{"formula": "V₂WRuP₄", "sg": "P2₁", "xc": "r2SCAN", "E_form [eV per atom]": -0.7}